Simulation summary

When ilmenite-type zinc metatitanate (R-3) is calculated with HSE06, the cell volume per atom is 10.3 Å³/atom.
We ran vdW-DF2 on SrZn2O3 (Immm) (-4.5% biaxial strain in the (001) plane, other dimensions held) and found that its strain energy per atom is 48.49 meV/atom and its average in-plane stress (σ_xx + σ_yy)/2 (tensile > 0) is -13.93 GPa.